Calculated properties

* monoclinic hafnia, Os dopant on a Hf site, charge -1, spin 1/2, about C1 symmetry, nucleus: O with 1 Os at 2.01 Å and 2 Hf at 2.03 to 2.07 Å, 2.01 Å from the atom with the most spin: DD-PBE0 on HSE06 geometries ¹⁷O A<sub>iso</sub> -1.67 MHz, A<sub>dip</sub>(¹⁷O) (A∥ = A<sub>iso</sub> + 2A_dip) -5.27 MHz, nuclear quadrupole coupling constant of ¹⁷O -3.38 MHz, Voronoi spin population of the atom 0.031 electrons